Simulation summary

When an O atom (of a hydroxyl; neighbours Ga at 1.88 Å (which has 4 O), Zn at 1.93 Å (4 O); H at 1.005 Å; 1.0 Å from the defect) at interstitial H (charge +1; as a hydroxyl; nearest metals Ga at 2.5 Å, Zn at 2.5 Å, Zn at 2.9 Å, In at 3.1 Å and In at 3.4 Å) in InGaZnO4 (amorphous, low density, 5.24 g/cm³) is calculated with r²SCAN ΔSCF (remark: a learned potential made the glass; without the cell's charged background, about 0.2 eV higher per unit of positive charge), the O 1s chemical shift in binding energy, referenced to the average of all O sites in the defect-free film is 1.31 eV.
When an O atom (neighbours Ga at 1.84 Å (which has 4 O), Zn at 2.01 Å (4 O), In at 2.10 Å (5 O); 2.46 Å from the defect) at an O vacancy (charge +2; the missing O was bonded to 2 In and 1 Zn; nearest metals In at 2.2 Å, Zn at 2.4 Å, In at 2.4 Å, In at 3.1 Å and Zn at 3.2 Å) in amorphous phase of In-Ga-Zn-O with 2:1:1 cation stoichiometry is calculated with HSE06 ΔSCF on r²SCAN geometries (remark: not checked against measurements; a learned potential made the glass; without the cell's charged background, about 0.2 eV higher per unit of positive charge), the O 1s chemical shift in binding energy, referenced to the average of all O sites in the defect-free film is 0.23 eV.
We ran r²SCAN ΔSCF on an O atom (bonded to 3 Hf at 2.00 to 2.12 Å; 4.4 Å into the monoclinic HfO2(010) from the electrode's outer plane) in a stack of monoclinic HfO2(010) slab contacted on both sides by TiN(001), with a surplus of 7.5 O atoms nm⁻² (remark: atoms' shifts narrowly missed their lab check; one small model of the interface; the shift's zero is unsure by a few tenths of an eV) and found that its core-level shift (CLS) of O 1s from its mean binding energy in (010)-oriented monoclinic HfO2 between 3 and 5.5 Å from the metal is -0.28 eV.
We ran HSE06 ΔSCF on r²SCAN geometries on an O atom (of a hydroxyl; neighbours In at 2.26 Å (which has 6 O), In at 2.28 Å (5 O), In at 2.33 Å (6 O); H at 0.980 Å; 0.98 Å from the defect) at interstitial H (charge +1; as a hydroxyl; nearest metals In at 2.7 Å, In at 2.7 Å, Ga at 2.8 Å, In at 2.8 Å and In at 2.9 Å) in amorphous In-Ga oxide (In:Ga = 1:1) (remark: a learned potential made the glass; includes a lasting rearrangement of the glass; without the cell's charged background, about 0.2 eV higher per unit of positive charge) and found that its O 1s chemical shift in binding energy, referenced to the average of all O sites in the defect-free film is 1.39 eV.
We ran HSE06 ΔSCF on r²SCAN+rVV10 geometries on an O atom (bonded to Mo, and to Al of the surface) of intact adsorbed MoO2Cl2 on bare AlN(10-10) surface (coverage 1.08 per nm²) (remark: not checked against measurements; partly dissociated, with a bond stretched by over 18%; at best metastable, as a reacted form is lower; less sure, as electrons probably drifted into a level that the hole pulls down) and found that its O 1s binding energy minus that of O bonded to Mo in gaseous MoO2Cl2 is -2.19 eV.
We ran r²SCAN ΔSCF on r²SCAN+rVV10 geometries on an O atom (in C2F3O2; bonded to C, and to Ir of the surface; one of 2 alike) of reacted CF3COOH (split into C2F3O2 (on Ir) and H (on O)) on Ir(111), with a quarter layer of O in fcc hollows (2×2) (coverage 0.98 per nm²) (remark: not checked against measurements; other products may be lower) and found that its ΔBE(O 1s) vs. O bonded to C in CF3COOH(g) (adsorbate-free surface work function Φ added) is -1.95 eV, its O 1s initial-state shift vs. C-bound O in CF3COOH(g), adsorbate-free surface work function added is 1.46 eV and its O 1s core-level shift minus its initial-state part, both relative to O bonded to C in gas-phase CF3COOH and with the adsorbate-free surface work function added is -3.41 eV.
We ran RPBE ΔSCF on r²SCAN+rVV10 geometries on an O atom (bonded to H, and to 3 Mo of the surface) of intact adsorbed OH on bare Mo(110) slab (coverage 0.89 per nm²) (remark: not checked against measurements) and found that its O 1s binding energy shift relative to O bonded to 2 H in gas-phase H2O, with the work function of the adsorbate-free surface added is -3.10 eV.
When N on O's site in α-SnO in P4/nmm (charge -1, atom: O with 4 Sn at 2.17 to 2.28 Å and 1 N at 2.77 Å, 2.8 Å from the defect) is calculated with HSE06 ΔSCF on r²SCAN geometries (remark: such values missed their lab check), the EB(O 1s) − EB(O 1s, perfect crystal) is -0.31 eV.